{"compound": "HgTe", "space_group": "C222", "method": "PBEsol+D3(BJ)", "density of states within about 0.4 eV of the Fermi level [states/eV per atom]": 0.082}
{"compound": "Y2CoNiIn4", "space_group": "Amm2", "method": "HSE", "density of states within about 0.4 eV of the Fermi level [states/eV per atom]": 0.474, "energy of mixing from YNiIn2 and YCoIn2 in the Cmcm structure [meV/atom]": -1.596}
{"compound": "Rh3W", "space_group": "P6_3/mmc", "method": "optB88-vdW", "density of states within about 0.4 eV of the Fermi level [states/eV per atom]": 0.716}
{"compound": "AlRu2Ti", "space_group": "R-3m", "system": "same cell size and shape as MnRu2Al", "method": "GGA-PBEsol", "density of states within about 0.4 eV of the Fermi level [states/eV per atom]": 0.765, "highest zone-centre vibration of the computed cell [cm⁻¹]": 370.8}
{"compound": "Fe2CoIr6", "space_group": "P-31m", "method": "DFT-LDA", "density of states within about 0.4 eV of the Fermi level [states/eV per atom]": 1.191, "spin polarisation near the Fermi level [%]": -2.62, "largest spin moment on one atom [μB]": 2.314}
{"compound": "alpha-ZrSi", "space_group": "Pnma", "method": "HSE", "density of states within about 0.4 eV of the Fermi level [states/eV per atom]": 0.232}
{"compound": "Hg4Cd3ZnMg4", "space_group": "P-43m", "system": "same cell size and shape as Mg4ZnCd3In4", "method": "r2SCAN+SOC", "density of states within about 0.4 eV of the Fermi level [states/eV per atom]": 0.382}
{"compound": "In3Rh4Pd2Gd3", "space_group": "Imm2", "method": "GGA-PBEsol", "density of states within about 0.4 eV of the Fermi level [states/eV per atom]": 0.574, "spin polarisation near the Fermi level [%]": 1.58, "highest zone-centre vibration of the computed cell [cm⁻¹]": 173.3, "largest spin moment on one atom [μB]": 6.984}
{"compound": "ZnAu5", "space_group": "P2/m", "method": "BEEF-vdW", "density of states within about 0.4 eV of the Fermi level [states/eV per atom]": 0.290}
{"compound": "AlB5P5As", "space_group": "Pm", "system": "+1% [010] uniaxial strain", "method": "GGA-PBEsol", "density of states within about 0.4 eV of the Fermi level [states/eV per atom]": 0.080, "energy relative to the unstrained cell [meV/atom]": 0.767, "uniaxial stress, positive in tension [GPa]": 2.009}
{"compound": "MoMnIrGe", "space_group": "Imm2", "method": "r²SCAN", "remark": "doubtful", "density of states within about 0.4 eV of the Fermi level [states/eV per atom]": 0.329, "spin polarisation near the Fermi level [%]": 69.89, "highest zone-centre vibration of the computed cell [cm⁻¹]": 262.2, "largest spin moment on one atom [μB]": 3.265}
{"compound": "GaInW2O8", "space_group": "Imm2", "system": "at p = 6 GPa", "method": "r2SCAN-L", "density of states within about 0.4 eV of the Fermi level [states/eV per atom]": 0.447}
{"compound": "PbSnC3Si3", "space_group": "Pm", "method": "r²SCAN", "density of states within about 0.4 eV of the Fermi level [states/eV per atom]": 0.305, "shear modulus (Hill average) [GPa]": 34.83, "Young's modulus (Hill average) [GPa]": 88.59, "highest zone-centre vibration of the computed cell [cm⁻¹]": 859.2, "Poisson's ratio (Hill average)": 0.272, "longitudinal speed of sound in a polycrystal [km/s]": 4.399}
{"compound": "rock-salt HfC", "space_group": "Fm-3m", "method": "SCAN", "density of states within about 0.4 eV of the Fermi level [states/eV per atom]": 0.125}
{"compound": "BaSrRu4Ge2AsP", "space_group": "Amm2", "method": "r2SCAN+SOC", "density of states within about 0.4 eV of the Fermi level [states/eV per atom]": 0.457}
{"compound": "CoMoCr2", "space_group": "Fm-3m", "method": "GGA-PBEsol", "remark": "doubtful", "density of states within about 0.4 eV of the Fermi level [states/eV per atom]": 1.105, "spin polarisation near the Fermi level [%]": 45.00, "shear modulus (Hill average) [GPa]": 108.8, "Young's modulus (Hill average) [GPa]": 285.6, "highest zone-centre vibration of the computed cell [cm⁻¹]": 269.9, "Poisson's ratio (Hill average)": 0.312}